First-principles data

| Crystal | Space group | Theory | Remark | Enthalpy of formation [eV per atom] | expt. |
|---|---|---|---|---|---|
| stishovite (SiO2) | P42/mnm | RPA@r²SCAN | - | -2.9 | formation enthalpy -874.4 kJ/mol (stishovite, 298 K) |
| BAl3AsSb3 | P3m1 | PET-OMat-S (machine-learned potential) | - | 0.2 | - |
| KSbBr₄ | No. 12 | HSE06+D3(BJ) | - | -1.2 | - |
| STe₂ | No. 42 | MACE-MPA-0 (machine-learned potential) | doubtful: it includes the strain energy of another functional's geometry | 0.1 | - |
| CaInF6 | Fm-3m | WC | doubtful: it includes the strain energy of another functional's geometry | -2.6 | - |
| FeCo₆Ge | No. 187 | DFT-PBEsol | - | 0.0 | - |
| Cu₂InAlS₂TeSe | No. 1 | PET-MAD-S 1.6 (machine-learned potential) | - | -0.7 | - |
| MgY₂GaO | No. 123 | DFT (LDA) | - | -1.5 | - |
| RhCo5 | P-62m | DFT (LDA) | doubtful: it includes the strain energy of another functional's geometry | 0.1 | - |
| HfTiV₂Ge₂ | No. 63 | optPBE-vdW | doubtful: it includes the strain energy of another functional's geometry | -0.5 | - |
| PbLi4P2 | Cmmm | vdW-DF3-opt1 | doubtful: it includes the strain energy of another functional's geometry | -0.3 | - |
| CdClI | No. 12 | rev-vdW-DF2 | - | -1.1 | - |
| ZrPdSi | No. 189 | DFT (LDA) | doubtful: it includes the strain energy of another functional's geometry | -1.0 | - |
| Y₂ZnIn | No. 44 | DFT-PBEsol | - | -0.4 | - |
| Pb2MgSn3S6 | C2/m | DFT (r2SCAN) | doubtful: it includes the strain energy of another functional's geometry | -0.7 | - |
| Pt₁₀GaPb | No. 47 | hybrid DFT (HSE06) | - | -0.3 | - |
| Ta₂W₃Ru₄ | No. 164 | hybrid DFT (HSE06) | - | 0.0 | - |
| CsTaF₆ | No. 166 | hybrid DFT (HSE06) | - | -3.4 | - |
| Mg2BeHg9S6Te6 | Cm | DFT (LDA) | doubtful: it includes the strain energy of another functional's geometry | -0.3 | - |
| ReMo2PtTe8 | P2/m | r²SCAN+rVV10 | - | 0.0 | - |
| LiNa2VSe4 | I-42m | DFT (LDA) | doubtful: it includes the strain energy of another functional's geometry | -0.8 | - |
| In₅C₃As | No. 186 | hybrid DFT (HSE06) | doubtful: it includes the strain energy of another functional's geometry | 0.8 | - |
| LuFe10P2 | P4/nmm | DFT-PBE | - | -0.3 | - |
| IrAu₅ | No. 12 | PET-OMat-S (machine-learned potential) | - | 0.2 | - |
| CdScBi | No. 129 | DFT-PBEsol | - | -0.4 | - |
| HfNbO₄ | No. 119 | DFT (r2SCAN) | - | -3.3 | - |
| SnGeO₄ | No. 82 | optB88-vdW | doubtful: it includes the strain energy of another functional's geometry | -1.4 | - |
| Cs6AgAuS2 | P-6m2 | DFT (r2SCAN) | - | -0.7 | - |
| Pt₃AgGa₂ | No. 123 | DFT (r2SCAN) | - | -0.5 | - |
| TaW6Nb | P4/mmm | hybrid DFT (HSE06) | - | -0.1 | - |
| SiSe2 | P-3m1 | BEEF-vdW | doubtful: it relaxed to a cell whose proportions differ from the given one's by over 8% | -0.3 | SiSe2 (phase not stated): formation enthalpy -177.6 kJ/mol (single crystal, 298.15 K, fluorine combustion calorimetry) |
| Ga₂Al₅As₄Sb₃ | No. 160 | vdW-DF2 | doubtful: it includes the strain energy of another functional's geometry | -0.4 | - |